Calculated properties

Q: What does SCAN+rVV10 give for KFeSSe (P2, No. 3)?
A: The largest spin moment on one atom is 3.366 μB.

Q: What does HSE12s give for a thin (0001)-oriented layer of Sc6Sn2O (about 10 Å thick, orientation given in the ordered crystal's axes, with gallium in place of the outermost scandium)?
A: The calculated band gap is 0.00 eV.

Q: What does DFT (LDA) give for Sc5SbTe4 (I4/m, No. 87) (remark: doubtful: it includes the strain energy of another functional's geometry)?
A: The formation energy is -1.21 eV per atom.

Task: estimate the r2SCAN+SOC result for the (010) surface of Pb3S2Se (Immm, No. 71) (12.0-Å-thick slab).
Answer: calculated smallest direct gap 1.144 eV

Q: What does DFT-HSE06 give for a selenium dopant on an arsenic site (site 1 of 2) in In2Al2PAs3 (Amm2, No. 38) (site fraction 1/12)?
A: The calculated widest gap near the Fermi level is 1.421 eV and the calculated gap between filled and empty levels is 0.000 eV.

Q: What does r2SCAN+rVV10 give for the (100) surface of Ru2Co3 (C2/m, No. 12) (7.2-Å-thick slab)?
A: The calculated band gap is 0.00 eV.

Q: What does DFT-HSE06 give for a thin (101)-oriented layer of Ti2Pd (with a thickness of about 12 Å)?
A: The density of states within about 0.2 eV of the Fermi level is 0.633 states/eV per atom.

Q: What does DFT-r2SCAN give for HfTi2Fe3Ir3Ga3 (Imm2, No. 44)?
A: The volume is 13.6 Å³ per atom.

Task: estimate the HISS result for a cadmium dopant on a gold site (site 3 of 3) in MgPd2Au5 (Pbam, No. 55) (site fraction 1/20).
Answer: density of states within about 0.4 eV of the Fermi level 0.202 states/eV per atom

Q: What does DFT-HSE06 give for the (100) surface of AcHO2 (P21/m, No. 11) (8.7-Å-thick slab)?
A: The surface energy is 0.47 J/m².

Task: estimate the SOGGA result for a 2D slab of HMnCl3 (P-1, No. 2) (2 monolayers) (remark: not the ground state).
Answer: ionization potential 5.91 eV

Task: estimate the r2SCAN+D3(BJ) result for GeSeTe (C2/m, No. 12).
Answer: formation energy -0.11 eV per atom

Q: What does DFT-r2SCAN give for CoPt4Ni3Si8 (Pm, No. 6)?
A: The lattice constant a is 5.328 Å, the lattice constant b is 3.465 Å and the lattice constant c is 11.63 Å.

Q: What does DFT-r2SCAN give for Sc3Ni3Li2ZnAl3 (Imm2)?
A: The bulk modulus is 102 GPa.

Task: estimate the DFT-r2SCAN result for the (110) surface of LiAlSe2 (I-42d) (10.3 Å film).
Answer: ionization potential 6.34 eV

Task: estimate the vdW-DF2 result for S substituting for O in Sc3GaO (Pm-3m) (1 in 7) (remark: doubtful: it includes the strain energy of another functional's geometry).
Answer: substitution energy 4.37 eV

Q: What does DFT-HSE06 give for a 2D slab of HfS2?
A: The electron affinity is 4.87 eV.

Task: estimate the DFT-PBEsol result for Ti3TaMo8 (Immm).
Answer: volume 15.5 Å³ per atom

Q: What does DFT (LDA) give for Ir3SeSTe4 (Cm, No. 8)?
A: The density of states within about 0.4 eV of the Fermi level is 0.230 states/eV per atom.

Q: What does DFT-HSE06 give for LaAu4Ag2 (I4/mmm, No. 139)?
A: The density of states within about 0.4 eV of the Fermi level is 0.399 states/eV per atom, the shear modulus (Hill average) is 25.39 GPa, the Young's modulus (Hill average) is 70.16 GPa, the elastic constant C11 is 129.1 GPa, the elastic constant C12 is 90.86 GPa and the elastic constant C13 is 70.88 GPa.

Task: estimate the HSE12s result for a cadmium dopant on a magnesium site (14-fold site) in Mg4Rh2AuCu (R-3m, No. 166) (site fraction 1/16).
Answer: density of states within about 0.4 eV of the Fermi level 0.320 states/eV per atom

Task: estimate the DFT-r2SCAN result for a neutral platinum vacancy in Ti2RhPtCu2Al2 (P-4m2, No. 115) (32-atom supercell, referenced to the pure elements).
Answer: formation energy 3.36 eV

Task: estimate the rev-vdW-DF2 result for W3Mo3Cr2N8 (P3m1, No. 156).
Answer: density of states within about 0.4 eV of the Fermi level 0.518 states/eV per atom

Q: What does PBE0@PBE give for a 2D slab of Bi2Sb2STe5 (Cm, No. 8) (1 layer thick)?
A: The calculated smallest direct gap is 1.995 eV.